DFT results

Formula; Case; Method; Remark; ΔE_TS vs. neutral site + H2O(g) [eV]; Final-state energy on the reaction path, measured from the unreacted neutral site and isolated H2O [eV]
a regular Si-O bond near the interface of HfO2/nitrided SiO2 on Si(001); 1.4 Å into the amorphous SiO2 from interface 2, the first interface of SiO2 with HfO2, total charge 0, reaction: Si-O + H2O → Si-OH + H-O; HISS; "one path at one site in one model; not checked against measurements"; 0.95; 0.57